DFT results

WC run on Zr8Ni2AlGa (P422, No. 89) finished: near-Fermi-level density of states (DOS, window half-width ≈ 0.4 eV) = 1.307 states/eV per atom
optB86b-vdW run on Ti3WSi8 (C222), neutral Si vacancy (next to 5 Si, 4 Ti and 1 W), 24-atom cell finished: near-Fermi-level density of states (DOS, window half-width ≈ 0.4 eV) = 0.389 states/eV per atom
DFT (r2SCAN) run on TaNbAu (Ima2, No. 46) finished: near-Fermi-level density of states (DOS, window half-width ≈ 0.4 eV) = 0.843 states/eV per atom, E_mix (ref. Nb2Au and Ta2Au, both I4/mcm) = 0.800 meV atom⁻¹
hybrid DFT (HSE06) run on Ti3Ta2Nb2Ru7 (Pm, No. 6), V_Ti[0] (site 3 of 3), periodic cell with 28 atoms finished: near-Fermi-level density of states (DOS, window half-width ≈ 0.4 eV) = 0.458 states/eV per atom
hybrid DFT (HSE06) run on hcp metallic silver (P6_3/mmc, No. 194), Nb_Ag, sublattice concentration 1/36 (remark: doubtful) finished: near-Fermi-level density of states (DOS, window half-width ≈ 0.4 eV) = 0.320 states/eV per atom
DFT (PBEsol) run on V3Pd5 (Cmmm, No. 65) finished: near-Fermi-level density of states (DOS, window half-width ≈ 0.4 eV) = 1.094 states/eV per atom
mBEEF run on Mg2PtAg3O6 (C2/m, No. 12) finished: near-Fermi-level density of states (DOS, window half-width ≈ 0.4 eV) = 0.445 states/eV per atom
hybrid DFT (HSE06) run on Co2ZrSi2 (I4/mmm, No. 139), Al_Co, sublattice concentration 1/10 finished: near-Fermi-level density of states (DOS, window half-width ≈ 0.4 eV) = 0.328 states/eV per atom
BEEF-vdW run on MnFe4Co2Ni (I4/mmm, No. 139) finished: near-Fermi-level density of states (DOS, window half-width ≈ 0.4 eV) = 0.954 states/eV per atom, electron spin polarization in an energy window around EF = -34.08 %, maximum site-projected spin moment = 2.691 Bohr magnetons
r2SCAN+rVV10 run on LaInO (P4/nmm, No. 129), H_i[0], periodic cell with 24 atoms finished: near-Fermi-level density of states (DOS, window half-width ≈ 0.4 eV) = 0.364 states/eV per atom
DFT-LDA run on Mn4GaGe3 (R3, No. 146), V_Ge[0], periodic cell with 32 atoms finished: near-Fermi-level density of states (DOS, window half-width ≈ 0.4 eV) = 0.768 states/eV per atom, electron spin polarization in an energy window around EF = -8.54 %
BLYP run on Ti6NbBi (Amm2, No. 38) finished: near-Fermi-level density of states (DOS, window half-width ≈ 0.4 eV) = 1.267 states/eV per atom
DFT (PBEsol) run on Hf (Im-3m) finished: near-Fermi-level density of states (DOS, window half-width ≈ 0.4 eV) = 1.828 states/eV per atom, C11 = 81.42 GPa, C12 = 120.2 GPa, C44 = 54.29 GPa
OFR2 run on Mg3In (P6_3/mmc, No. 194), Pb_In, sublattice concentration 1/12 finished: near-Fermi-level density of states (DOS, window half-width ≈ 0.4 eV) = 0.431 states/eV per atom
DFT (r2SCAN) run on RuFe2Ga (F-43m, No. 216), Ru_Fe[0] (next to 4 Fe and 4 Ru), periodic cell with 32 atoms finished: near-Fermi-level density of states (DOS, window half-width ≈ 0.4 eV) = 0.717 states/eV per atom, electron spin polarization in an energy window around EF = -41.18 %, total spin moment ms of the cell = 46.58 Bohr magnetons, maximum site-projected spin moment = 2.930 Bohr magnetons
hybrid DFT (HSE06) run on CuNi2GeO6 (R3, No. 146), V_Ni[0] (site 1 of 2), periodic cell with 40 atoms finished: near-Fermi-level density of states (DOS, window half-width ≈ 0.4 eV) = 0.045 states/eV per atom, maximum site-projected spin moment = 1.653 Bohr magnetons
DFT (PBEsol) run on Y2Ni4ZnGe3 (C222, No. 21) finished: near-Fermi-level density of states (DOS, window half-width ≈ 0.4 eV) = 0.667 states/eV per atom
DFT (r2SCAN) run on Zr4Co7Ge3Si3 (R3m, No. 160), Co_Zr[0] (13-fold site), periodic cell with 34 atoms finished: near-Fermi-level density of states (DOS, window half-width ≈ 0.4 eV) = 0.376 states/eV per atom, electron spin polarization in an energy window around EF = -8.97 %, total spin moment ms of the cell = 2.914 Bohr magnetons, maximum site-projected spin moment = 1.799 Bohr magnetons
WC run on yuanjiangite (AuSn) finished: near-Fermi-level density of states (DOS, window half-width ≈ 0.4 eV) = 0.330 states/eV per atom
DFT (r2SCAN) run on Y6SbTe3S2 (C2/m, No. 12), Y_i[0], periodic cell with 36 atoms finished: near-Fermi-level density of states (DOS, window half-width ≈ 0.4 eV) = 0.434 states/eV per atom
DFT (r2SCAN) run on Ca2LaIn9 (P4/mmm, No. 123), Zn_In (site 4 of 4), sublattice concentration 1/18 finished: near-Fermi-level density of states (DOS, window half-width ≈ 0.4 eV) = 0.458 states/eV per atom
DFT (PBEsol) run on MoNi14Ge (P4/mmm, No. 123) finished: near-Fermi-level density of states (DOS, window half-width ≈ 0.4 eV) = 1.435 states/eV per atom, maximum site-projected spin moment = 0.559 Bohr magnetons
hybrid DFT (HSE06) run on Ba2MoCrO6 (Fm-3m, No. 225), Sc_Mo, sublattice concentration 1/4 finished: near-Fermi-level density of states (DOS, window half-width ≈ 0.4 eV) = 0.071 states/eV per atom, electron spin polarization in an energy window around EF = -99.21 %, total spin moment ms of the cell = 11 Bohr magnetons, maximum site-projected spin moment = 2.557 Bohr magnetons
vdW-DF2 run on FeNi6Ge (P4/mmm) finished: near-Fermi-level density of states (DOS, window half-width ≈ 0.4 eV) = 0.880 states/eV per atom, electron spin polarization in an energy window around EF = -32.97 %, maximum site-projected spin moment = 2.752 Bohr magnetons
r2SCAN-L run on TiHf2C2N (P3m1, No. 156), P_C (next to 3 Hf and 3 Ti), sublattice concentration 1/8 finished: near-Fermi-level density of states (DOS, window half-width ≈ 0.4 eV) = 0.286 states/eV per atom
DFT (PBEsol) run on Ti6As2O (C2/m) finished: near-Fermi-level density of states (DOS, window half-width ≈ 0.4 eV) = 0.711 states/eV per atom, G_VRH = 81.64 GPa, aggregate Young's modulus Y (VRH) = 209.6 GPa, νH = 0.284, polycrystalline longitudinal sound velocity = 6.781 km/s, polycrystalline transverse sound velocity = 3.727 km/s
BEEF-vdW run on Sr3PdP4 (Immm, No. 71) finished: near-Fermi-level density of states (DOS, window half-width ≈ 0.4 eV) = 0.289 states/eV per atom
SCAN run on NbWMo2Si8 (I4/mmm, No. 139), V_Si[0] (next to 4 Mo, 5 Si and 1 W), periodic cell with 24 atoms finished: near-Fermi-level density of states (DOS, window half-width ≈ 0.4 eV) = 0.382 states/eV per atom
MS0 run on Y2CoPtC (P4/mmm, No. 123) finished: near-Fermi-level density of states (DOS, window half-width ≈ 0.4 eV) = 0.476 states/eV per atom
DFT (r2SCAN) run on TaMo7 (R-3m, No. 166), vanadium substituting for molybdenum (site 2 of 4), sublattice concentration 1/28 finished: near-Fermi-level density of states (DOS, window half-width ≈ 0.4 eV) = 0.481 states/eV per atom
hybrid DFT (HSE06) run on NbZn2Ga (P4/mmm, No. 123) finished: near-Fermi-level density of states (DOS, window half-width ≈ 0.4 eV) = 0.180 states/eV per atom
DFT (PBEsol) run on AuCd2GaO4 (Aem2, No. 39) finished: near-Fermi-level density of states (DOS, window half-width ≈ 0.4 eV) = 0.233 states/eV per atom